Within LDA on r²SCAN+rVV10 geometries, the 180° domain wall on (010) in polar orthorhombic (Pca21) ZrO2 (with the tetragonal pattern kept and the polar layers in register, strained across the polar axis by +1.5% along a and 0% along b) (remark: not checked against measurements; may be far too low, as this method favours a form midway through the step) is found to have a DW motion barrier for a uniform one-step displacement of the whole wall, O confined to its cation tetrahedron of 15.2 mJ/m².